the reaction Si3H8* → SiH3SiH2SiH2* + H* on Ru/Si-terminated CsCl-type RuSi(110) precovered with 12.3 F per nm², 0.97 nm² cell by optB88-vdW//rev-vdW-DF2 (remark: the same calculation in rev-vdW-DF2 missed its lab check on clean surfaces' barriers; the layer has a lower arrangement that the search missed; the surface itself rearranges; counts from the reactant's rearranged layer; may include a further rebuilding of the surface; the clean surface was searched harder than the layer) → transition-state energy relative to that on the clean surface, both referenced to the gas phase 1.95 eV
the reaction SiH2I2* → SiH2I* + I* on Si-terminated MnP-type RhSi(011) (axes b < a < c) precovered with 12.6 Si per nm², 1.58 nm² cell by r²SCAN+rVV10//rev-vdW-DF2 (remark: the same calculation in rev-vdW-DF2 missed its lab check on clean surfaces' barriers; the search may have missed a lower arrangement of the layer; it binds differently on the clean surface) → transition-state energy relative to that on the clean surface, both referenced to the gas phase -0.11 eV
SiH₃N(CH₃)₂(ads) → SiH₂N(CH₃)₂(ads) + H(ads) on Mo₃Si(110) (Si termination, Cl precoverage 8.9 nm⁻²), slab cell with a surface area of 1.35 nm² by optB88-vdW//rev-vdW-DF2 (remark: the same calculation in rev-vdW-DF2 missed its lab check on clean surfaces' barriers; the layer rearranges into a higher form than its reference, and a lower one may exist; it binds differently on the clean surface) → transition-state energy relative to that on the clean surface, both referenced to the gas phase 3.27 eV
the reaction MoCp(CO)2(NO)* → MoCp(CO)2* + NO* on Mo(321) precovered with 10.8 H per nm², 1.67 nm² cell by rev-vdW-DF2 (remark: this method missed its lab check on clean surfaces' barriers; a lower path, on which other bonds change too, may exist; the clean surface's value is doubtful) → transition-state energy relative to that on the clean surface, both referenced to the gas phase 1.80 eV
reaction SiI* + H* → HI* + Si* on Si-terminated TaSi2(10-12) precovered with 7.9 Si per nm², slab cell with a surface area of 1.53 nm² by optB88-vdW//rev-vdW-DF2 (remark: the same calculation in rev-vdW-DF2 missed its lab check on clean surfaces' barriers; the clean surface's value is doubtful; the top lies below the separated reactants or products) → transition-state energy relative to that on the clean surface, both referenced to the gas phase -0.21 eV
the reaction Ir(CH2CHCH2)(CH2CCH2)* → Ir(CH2CHCH2)* + CH2CCH2* on Si-terminated IrSi(011) (axes b < a < c) precovered with 15.3 Si per nm², 1.57 nm² cell by optB88-vdW//rev-vdW-DF2 (remark: the same calculation in rev-vdW-DF2 missed its lab check on clean surfaces' barriers; the saddle has no imaginary mode on a rigid slab; the surface itself rearranges; the layer is metastable; the saddle is mainly another motion than the bond's breaking; it binds differently on the clean surface) → transition-state energy relative to that on the clean surface, both referenced to the gas phase -0.64 eV
reaction Ru(CH2CHCH2)2(cod)* → Ru(CH2CHCH2)(CH2CCH2)(cod)* + H* on Ru(0001) precovered with 7.5 CO per nm², 1.59 nm² cell, cod: 1,5-cyclooctadiene by RPBE//rev-vdW-DF2 (remark: the clean surface's value is doubtful; it binds differently on the clean surface) → transition-state energy relative to that on the clean surface, both referenced to the gas phase 0.50 eV
Ta(CH₃O)₄* → Ta(CH₃O)₃* + CH₃O* on O-precovered, Al-terminated Al₃Ta(110) (10.8 O/nm²), slab cell with a surface area of 1.4 nm² by rev-vdW-DF2 (remark: this method missed its lab check on clean surfaces' barriers; the layer has a lower arrangement that the search missed; the barrier may be too high, as the path starts above the reactants' lowest state; the saddle has no imaginary mode on a rigid slab; the surface itself rearranges; counts from the reactant's rearranged layer; the barrier may be too low, as DFT didn't follow the whole path) → transition-state energy relative to that on the clean surface, both referenced to the gas phase -0.23 eV